First-principles data

Ba2CdP2 (space group No. 36)
functional: DD-RSH-CAM with spin-orbit coupling
calculated excess of the least direct gap over the band gap by DD-RSH-CAM: 0.00 eV

InBr (space group No. 63)
functional: DD-RSH-CAM with spin-orbit coupling
calculated excess of the least direct gap over the band gap by DD-RSH-CAM: 0.51 eV

La2GeI2 (space group R-3m)
functional: DD-RSH-CAM with spin-orbit coupling
calculated excess of the least direct gap over the band gap by DD-RSH-CAM: 0.15 eV

KNa(BF4)2 (space group R32)
functional: DD-RSH-CAM
calculated excess of the least direct gap over the band gap by DD-RSH-CAM: 0.00 eV

Sr2BN2(N3) (space group R-3m)
functional: DD-RSH-CAM with spin-orbit coupling
calculated excess of the least direct gap over the band gap by DD-RSH-CAM: 0.36 eV

Sc4N2S3 (space group No. 58)
functional: DD-RSH-CAM
calculated excess of the least direct gap over the band gap by DD-RSH-CAM: 0.03 eV

KAlH4 (space group C2/c)
functional: DD-RSH-CAM
calculated excess of the least direct gap over the band gap by DD-RSH-CAM: 0.24 eV

Zn4Te3S (space group Pmn21)
functional: DD-RSH-CAM with spin-orbit coupling
calculated excess of the least direct gap over the band gap by DD-RSH-CAM: 0.00 eV

ordered Na0.5Li0.5AlSe2 (space group No. 82)
functional: DD-RSH-CAM with spin-orbit coupling
calculated excess of the least direct gap over the band gap by DD-RSH-CAM: 0.00 eV

LBO (LiB3O5) (space group No. 33)
functional: DD-RSH-CAM
calculated excess of the least direct gap over the band gap by DD-RSH-CAM: 0.00 eV

SnP2Se6 (space group No. 146)
functional: DD-RSH-CAM with spin-orbit coupling
calculated excess of the least direct gap over the band gap by DD-RSH-CAM: 0.16 eV

Tl3Be2Br11 (space group No. 150)
functional: DD-RSH-CAM with spin-orbit coupling
calculated excess of the least direct gap over the band gap by DD-RSH-CAM: 0.13 eV

CaHSI (space group No. 186)
functional: DD-RSH-CAM with spin-orbit coupling
calculated excess of the least direct gap over the band gap by DD-RSH-CAM: 0.38 eV